First-principles data

Y2O2(CN2) (P63/mmc) | r2SCAN | yttrium phonon band centre: 196 cm-1 | carbon phonon band centre: 855 cm-1 | oxygen phonon band centre: 439 cm-1 | nitrogen phonon band centre: 555 cm-1
Zr5Te4 (I4/m) | r2SCAN | superconducting gap Δ: 0.061 meV | London penetration depth λL: 94 nm | superconducting coherence length: 730 nm | phonon-enhanced Sommerfeld coefficient: 20 mJ/(K² mol of formula units) | spin-summed density of states at the Fermi energy: 0.67 per eV per atom | unscreened plasma frequency: 2.5 eV
Sm2Be2GeO7 (P-421m), at 300 K | r2SCAN | ω at 50% κph accumulation (100 nm grains): 72 cm-1 | ω at 90% κph accumulation (100 nm grains): 255 cm-1
BaSe2F10 (C2/c), hole transport | r2SCAN+SOC | highest power factor normalised by the relaxation time at 300 K: 18 ×10¹⁰ W/(m K² s) | highest power factor normalised by the relaxation time at 600 K: 20 ×10¹⁰ W/(m K² s) | highest power factor normalised by the relaxation time at 900 K: 18 ×10¹⁰ W/(m K² s)
LaSeF (P63/mmc), at 300 K | r2SCAN | κph: 5.2 W/(m K) | kL (no isotope scattering): 5.3 W/(m K) | polycrystalline lattice thermal conductivity (100 nm grain size): 4.1 W/(m K) | lattice thermal diffusivity (D_lat): 2.8 mm²/s | volumetric heat capacity at constant volume: 1.83 MJ/(m³ K) | anharmonic linewidth/frequency (heat-capacity-weighted, %): 1.3
ZnNiF4 (zinc nickel fluoride) (Cmmm) | r2SCAN+U | square root of the a-axis mean-square displacement of F at 298 K: 0.107 Å | RMS atomic displacement (F, b axis, 298 K): 0.107 Å | √⟨u_c²⟩ of F at 298 K: 0.087 Å
aragonite CaCO3 (Pnma) | r2SCAN | strongest infrared line wavenumber: 1481 cm-1 | band strength A of the most intense IR absorption: 1155 km/mol | summed IR intensity ΣI_IR: 3204 km/mol | highest infrared-active longitudinal optical mode frequency: 1601 cm-1
potassium tetraselenoantimonate (R3c) | r2SCAN+rVV10 and r2SCAN | longitudinal e_max: 0.43 C/m2 | max. thickness-mode k²: 11.0 % | max. e31,f (clamped film): 0.64 C/m2
BNGS (P321) | r2SCAN | static dielectric constant ε0: 12.6
YCd4O(BO3)3 (Cm), electrons | HSE06+SOC | thermoelectric power at 900 K and a carrier density of 1e+18 cm⁻³: -521 uV/K | thermoelectric power at 900 K and a carrier density of 1e+19 cm⁻³: -324 uV/K | thermoelectric power at 900 K and a carrier density of 1e+20 cm⁻³: -145 uV/K
ScMo2O7F (P2/c), at 600 K | r2SCAN | a-axis lattice thermal conductivity: 3.4 W/(m K) | κph ∥ b: 2.4 W/(m K) | c-axis lattice thermal conductivity: 3.2 W/(m K)
Ca5Ge2N6 (C2/c), hole transport | r2SCAN+SOC | highest power factor normalised by the relaxation time at 300 K: 8.8 ×10¹⁰ W/(m K² s) | highest power factor normalised by the relaxation time at 600 K: 15 ×10¹⁰ W/(m K² s) | highest power factor normalised by the relaxation time at 900 K: 17 ×10¹⁰ W/(m K² s)
MgFeCrO4 (magnesium iron chromium oxide) (P4_122), at 300 kelvin | r2SCAN+U | ω at 50% κph accumulation (100 nm grains): 125 cm-1 | ω at 90% κph accumulation (100 nm grains): 267 cm-1
L12 NbZn3 (Pm-3m) | r2SCAN | unscreened plasma frequency: 4.6 eV | root-mean-square Fermi velocity: 0.61 ×10⁶ m/s | spin-summed density of states at the Fermi energy: 0.32 per eV per atom | electron–phonon coupling constant λ: 0.19 | transport EPC parameter: 0.23 | phonon energy ħω where cumulative λtr(ω) reaches λtr/2: 19 meV
NiNbO4 (nickel niobium oxide) (I4_1md) | r2SCAN+U and HSE06 (remark: signs depend on the cell's orientation) | d15 coefficient: 7.2 pC/N | d31 coefficient: 1.8 pC/N | d33 coefficient: 1.8 pC/N
RbZrS2F (P2_1/m), at 300 kelvin | r2SCAN+rVV10 | median group speed of heat-carrying modes in the direction of best heat conduction: 2.0 km s⁻¹ | median heat-carrier lifetime in the most thermally conductive direction: 3.1 ps